DFT results

Rb<sub>4</sub>MoS<sub>4</sub> (rubidium molybdenum sulfide) (P-43m, cubic) | SevenNet-l3i5 (machine-learned potential) | energy of formation: -0.99 eV/atom
BaNiIrSi<sub>2</sub> (barium nickel iridium silicide) (I-4m2, tetragonal) | DFT (LDA) (remark: doubtful: it includes the strain energy of another functional's geometry) | energy of formation: -0.63 eV/atom
Ru-Ir-Ni-Al compound RuIrNi<sub>3</sub>Al<sub>5</sub> (Cm, monoclinic) | DFT (r2SCAN) | energy of formation: -0.59 eV/atom
Ca<sub>2</sub>CdSbBi (Cmc2<sub>1</sub>, orthorhombic) | hybrid DFT (HSE06) | energy of formation: -0.83 eV/atom